Calculated properties

* rhombohedral NaLi<sub>2</sub>MoF<sub>6</sub> [#148], under uniaxial strain of -3% in the [0001] direction: DFT-HSE06 unit cell dimension a 5.373 Å, c-axis length 14.46 Å, density ρ 3.399 g/cc, mean nearest-neighbour distance 1.928 Å, minimum first-shell distance around F 1.868 Å, maximum first-shell bond length around fluorine 2.436 Å